Simulation summary

HSE06 on r²SCAN geometries gives an O atom (bonded to 2 Ga and 1 Zn; 3.26 Å from the defect) at an O vacancy (charge 0; the missing O was bonded to 1 In and 2 Zn; nearest metals Zn at 1.9 Å, In at 1.9 Å, Zn at 2.3 Å, Ga at 2.8 Å and Ga at 3.0 Å) in a-InGaZnO₄ (remark: such values missed their lab check; a learned potential made the glass) a C_Q(¹⁷O) of 6.41 MHz.